Crystal & System & Functional & Remark & Isotropic ¹¹⁵In hyperfine coupling [MHz] & Principal ¹¹⁵In hyperfine value (smallest in size) [MHz] & Principal ¹¹⁵In hyperfine value (middle in size) [MHz] & Principal ¹¹⁵In hyperfine value (largest in size) [MHz] \\
\hline
low-density a-InGaZnO₄ model with ρ = 5.24 g·cm⁻³ & In atom (neighbours O at 2.07, 2.08, 2.14, 2.15 and 2.22 Å; nearest metal Zn at 2.98 Å; 6.47 Å from the defect) at an O vacancy holding one H (charge 0; as H on metal; the missing O was bonded to 2 Ga and 1 Zn; nearest metals Ga at 1.7 Å, Zn at 2.0 Å, Ga at 2.3 Å, Zn at 3.0 Å and Zn at 3.4 Å) & DFT-r2SCAN & not checked against measurements; a learned potential made the glass; it may ionize in a larger cell; this method's Ga and In couplings were 30 to 70% too small in two measured radicals; the isotropic part lacks core polarization; this form is never the stable one in HSE06 & 85.8 & 84.0 & 84.5 & 89.0 \\